First-principles data

When Ir2S3 (iridium(III) sulfide) (R-3c) is calculated with r2SCAN, the formation energy from the elements is -0.51 eV/atom. As measured, Ir2S3 (Pbcn) has a formation enthalpy of -234 kJ/mol, or -0.485 eV/atom.

When Ti2Ni3Sn2 (R3m) is calculated with r2SCAN, the formation energy from the elements is -0.46 eV/atom.

We ran r2SCAN on Fe9Co16Si7 (Fm-3m) and found that its formation energy from the elements is -0.39 eV/atom.

We ran HSE06 on MnTcO3 (R32) and found that its formation energy from the elements is -1.71 eV/atom.

We ran r2SCAN on Rb2O (P63/mmc) and found that its formation energy from the elements is -0.94 eV/atom. In experiments on Rb2O (Fm-3m), the formation enthalpy is -1.2 eV/atom (298 K).

When VO (vanadium monoxide) (P-3m1) is calculated with r2SCAN+U, the formation energy from the elements is -2.10 eV/atom. In the lab, VO (face-centred cubic, Fm-3m) shows a formation enthalpy of -431.8 kJ/mol (298 K).

We ran PBE on Fe3Sn2F13 (P-1) and found that its formation energy from the elements is -2.21 eV/atom.

When KCuZnF6 (F-43m) is calculated with r2SCAN, the formation energy from the elements is -2.31 eV/atom.

We ran r2SCAN on Sc2MnCo (Fm-3m) and found that its formation energy from the elements is -0.15 eV/atom.

When NaLiSi2 (C2/c) is calculated with LDA, the formation energy from the elements is -0.09 eV/atom.

When CoCl2 (cobalt chloride) (P4_2/nmc) is calculated with r2SCAN+U, the formation energy from the elements is -1.02 eV/atom. When CoCl2 (CdCl2 type, R-3m) is measured, the formation enthalpy is -313 kJ/mol.

We ran r2SCAN+U on K3TiF6 (P2_1/c) and found that its formation energy from the elements is -3.35 eV/atom.

When V2Mo3C5 (P63/mmc) is calculated with PBE, the formation energy from the elements is -0.25 eV/atom.

We ran r2SCAN on Sr2Cu2NiO2S2 (I4/mmm) and found that its formation energy from the elements is -1.54 eV/atom.

When LiMnH2F6 (P-1) is calculated with r2SCAN+rVV10, the formation energy from the elements is -2.46 eV/atom.

When HgSe (R-3) is calculated with r2SCAN, the formation energy from the elements is -0.20 eV/atom. Experiment gives HgSe (α, F-43m) a formation enthalpy of -60 kJ/mol (298.15 K, third-law evaluation, gas flow vapour pressure).

We ran PBE on MgBe2N2 (Fddd) and found that its formation energy from the elements is -0.92 eV/atom.

We ran r2SCAN+rVV10 on SnS (tin monosulfide) (Cmc2_1) and found that its formation energy from the elements is -0.52 eV/atom. Measurements on SnS (Pnma) find a formation enthalpy of -100 kJ/mol (298 K).

We ran r2SCAN on Ni2BeH (P-4m2) and found that its formation energy from the elements is -0.21 eV/atom.

We ran r2SCAN on NaGdPt6B2 (P6/mmm) and found that its formation energy from the elements is -0.71 eV/atom.

We ran r2SCAN on KHgIn (Pnma) and found that its formation energy from the elements is -0.27 eV/atom.

When CsSbCl6 (cesium hexachloroantimonate) (F-43m) is calculated with HSEsol, the formation energy from the elements is -1.21 eV/atom.

When CsCr5Te2Se6 (C2/m) is calculated with PBE, the formation energy from the elements is -0.54 eV/atom.

When UOI4 (I4/m) is calculated with r2SCAN+rVV10, the formation energy from the elements is -1.31 eV/atom.

We ran HSE06 on Li4Cr3MoO8 (R-3m) and found that its formation energy from the elements is -2.20 eV/atom.

When Ta6SiC2 (I4/mcm) is calculated with r2SCAN, the formation energy from the elements is -0.31 eV/atom.

When Cs3PS3 (P213) is calculated with HSEsol, the formation energy from the elements is -1.07 eV/atom.

When Cs2Au2Bi (C2/c) is calculated with r2SCAN, the formation energy from the elements is -0.43 eV/atom.

When LaEuIr4 (F-43m) is calculated with r2SCAN, the formation energy from the elements is -0.68 eV/atom.

We ran r2SCAN on Ba5PtTl2 (Fmmm) and found that its formation energy from the elements is -0.52 eV/atom.

We ran PBE on P3N5 (Imm2) and found that its formation energy from the elements is -0.05 eV/atom. In experiments on P3N5 (phase not stated), the formation enthalpy is -71.4 kcal/mol (298 K).

When Sc5B4N3 (P-3m1) is calculated with PBE, the formation energy from the elements is -1.36 eV/atom.